Computed values

## Sr6Si2O (space group P21/c, monoclinic)
HSE06 with spin-orbit coupling results
HSE06+SOC band gap: 0.58 eV
signed inversion gap at the HSE06 level (positive if normal, negative if inverted): 0.66 eV